DFT results

Sn₂Ge₃ [R3m, No. 160] was studied in PET-OMat-S (machine-learned potential), where its elastic stiffness constant C44 equals 25.89 GPa, its isotropic Poisson ratio (VRH) equals 0.239, its theoretical Vickers hardness (H_v, empirical model) equals 4.408 GPa, its polycrystalline longitudinal elastic wave velocity v_l equals 4.027 km s⁻¹, its transverse wave speed c_T in a polycrystalline solid equals 2.359 km s⁻¹ and its elastic-constant Debye temperature T_D equals 254.0 K.
Sc₄Sb₂SiP [P-3m1, No. 164] was studied in HISS, where its volume equals 22 Å³/atom.
HfGeO₄ [Cmmm, No. 65] was studied in HSE06, where its optical absorption threshold at 10 per micron equals 6.742 eV, its reflectivity R(λ = 589 nm) equals 10.47 %, its index of refraction at 589 nm equals 1.957, its extinction coefficient κ (λ = 589 nm) equals 0.000 and its extinction coefficient κ (λ = 193 nm) equals 0.098.
GaBiSeO₆ [P312, No. 149] (in the unit cell of BiGaTeO₆) was studied in HSE06, where its shear modulus (VRH average) equals 57.19 GPa, its VRH Young's modulus equals 147.5 GPa, its elastic stiffness constant C11 equals 228.6 GPa, its elastic stiffness constant C12 equals 105.0 GPa, its elastic stiffness constant C13 equals 59.25 GPa and its elastic stiffness constant C33 equals 170.0 GPa.